DFT results

Formula  Case  Theory  Remark  Removal energy (at the easiest site found, with any ligands taken from the surface) [eV]
diamond(100)(2×1) + 7.9 O/nm², adsorbed on the bare symmetric-dimer surface  removal of one surface atom as C(g), simulation cell with a 1.01 nm² cross-section parallel to the surface  RPBE//r2SCAN+rVV10  not checked against measurements; a rebuilt layer, which a real surface needn't reach; an upper bound; its electronic state is in doubt; r2SCAN+rVV10's magnetism here may be an artefact  10.32
HF/Y2O3(111) (bixbyite phase, coverage 4.6 nm⁻², clean starting surface)  removal of one surface atom as H2O(g), simulation cell with a 1.94 nm² cross-section parallel to the surface  HSE06//r2SCAN+rVV10  not checked against measurements; a rebuilt layer, which a real surface needn't reach; an upper bound  1.53
initially clean Ru(0001) after adsorption of 11.9 F atoms per nm²  removal of one surface atom as RuF5(g), simulation cell with a 0.76 nm² cross-section parallel to the surface  r2SCAN+rVV10  not checked against measurements; an upper bound  6.59
F-bearing a-SiO2 in a rearranged geometry after 1:2 exchange of O for F at 1.4 O sites/nm²  removal of one surface atom as SiF4(g), simulation cell with a 1.45 nm² cross-section parallel to the surface  HSE06//r2SCAN+rVV10  not checked against measurements; an upper bound; one patch of a glass that a learned potential made  6.51
O-exchanged, initially bare TiN(100) (1.4 N nm⁻² replaced)  removal of one surface atom as NO(g), simulation cell with a 0.71 nm² cross-section parallel to the surface  r2SCAN+rVV10  not checked against measurements; an upper bound  10.19
H/Si(100), coverage 1.7 H nm⁻², adsorbed on the clean p(2×2) buckled-dimer reconstruction  removal of one surface atom as SiH(g), simulation cell with a 1.18 nm² cross-section parallel to the surface  HSE06//r2SCAN+rVV10  not checked against measurements; an upper bound  6.73
initially bare cubic TaN(100), after replacing 10.4 N per nm² by O  removal of one surface atom as TaO2(g), simulation cell with a 0.77 nm² cross-section parallel to the surface  RPBE//r2SCAN+rVV10  not checked against measurements; a rebuilt layer, which a real surface needn't reach; an upper bound; its electronic state is in doubt; r2SCAN+rVV10's magnetism here may be an artefact; the starting surface has a lower form  7.40
initially bare Cu(111), after adsorbing 9.1 S per nm²  removal of one surface atom as Cu(g), 0.66 nm² cell  rev-vdW-DF2//r2SCAN+rVV10  not checked against measurements; a rebuilt layer, which a real surface needn't reach; an upper bound  3.61
H-terminated Ge(111) surface, one H atop each top Ge atom, after I substitution of 2.4 H nm⁻²  removal of one surface atom as GeI(g), simulation cell with a 1.25 nm² cross-section parallel to the surface  RPBE//r2SCAN+rVV10  not checked against measurements; an upper bound  3.46
Si0.5Ge0.5(100)-(2×1), with one Cl on each dimer atom, after replacing 4.9 Cl per nm² by F  removal of one surface atom as GeF4(g), 1.23 nm² cell  r2SCAN+rVV10  not checked against measurements; a rebuilt layer, which a real surface needn't reach; an upper bound; one random arrangement of the alloy  6.38
Cl-substituted m-HfO2(-111), initially bare, with 5.3 O per nm² removed and 2 Cl added for each  removal of one surface atom as HfCl4(g), simulation cell with a 1.31 nm² cross-section parallel to the surface  r2SCAN+rVV10  not checked against measurements; a rebuilt layer, which a real surface needn't reach; an upper bound  1.32
AlN (10-10) surface, bare before adsorption, with 8.6 × 10¹⁴ F atoms/cm² adsorbed  removal of one surface atom as AlF3(g), simulation cell with a 0.93 nm² cross-section parallel to the surface  RPBE//r2SCAN+rVV10  not checked against measurements; a rebuilt layer, which a real surface needn't reach; an upper bound  5.69
(0001) surface of α-Al2O3 with 7.3 HBr per nm² adsorbed on the clean surface  removal of one surface atom as H2O(g), simulation cell with a 1.37 nm² cross-section parallel to the surface  r2SCAN+rVV10  not checked against measurements; a rebuilt layer, which a real surface needn't reach; an upper bound  2.21
HF/InP(110) (6.1 molecules nm⁻² adsorbed on the clean surface)  removal of one surface atom as InF3(g), simulation cell with a 1.47 nm² cross-section parallel to the surface  r2SCAN+rVV10  not checked against measurements; an upper bound  4.84
HCl-covered rutile SnO2(110) (1.6 HCl/nm², initially bare)  removal of one surface atom as H2O(g), simulation cell with a 1.29 nm² cross-section parallel to the surface  rev-vdW-DF2//r2SCAN+rVV10  not checked against measurements; an upper bound; sensitive to the slab's thickness  4.43
restructured amorphous InGaZnO4 bearing OH groups, of which 3.4 per nm² have been replaced with bromine  removal of one surface atom as ZnBr2(g), simulation cell with a 1.16 nm² cross-section parallel to the surface  r2SCAN+rVV10  not checked against measurements; a rebuilt layer, which a real surface needn't reach; an upper bound; one patch of a glass that a learned potential made  4.11